Task: estimate the HSE12s result for Br substituting for Te (5-fold site) in Sc3Te4 (space group Cmmm) (1 in 16).
Answer: density of states within about 0.4 eV of the Fermi level 0.350 states/eV per atom